{"compound": "GaAl4Sb4As", "space_group": "I-4", "method": "r²SCAN with the gap of HSE06, with independent particles", "highest principal refractive index n_max (1310 nm)": 3.30}
{"compound": "tetragonal Al4Cu4Si7P12Se4", "space_group": "P-4", "method": "r²SCAN with the gap of HSE06, with independent particles", "highest principal refractive index n_max (1310 nm)": 3.06}